Ca4Ti3SnSi4O20 [P-1]; DFT-r2SCAN; B0 132 GPa
C12H12Dy2N2O16 [P-1]; r2SCAN+rVV10; B0 35 GPa
Eu3Pd2 [R-3]; DFT-r2SCAN; B0 39 GPa
Pd12Au3Zn [P4/mmm]; DFT-r2SCAN; B0 175 GPa